Simulation summary

* CsCl-type LaAg (321) surface: DFT-r2SCAN electron work function 2.79 eV
* SrMg5 (11-21) surface [#191]: DFT-r2SCAN electron work function 3.45 eV